| Crystal | Space group | Method | Interband ε2 (3 eV) | Interband ε2 (5 eV) |
|---|---|---|---|---|
| Ti3Mn2Cu | P4/mmm | r²SCAN | 16 | 9.5 |
| La$_{3}$Pd$_{4}$Sn$_{4}$ | Immm, #71 | r²SCAN | 12 | 8.0 |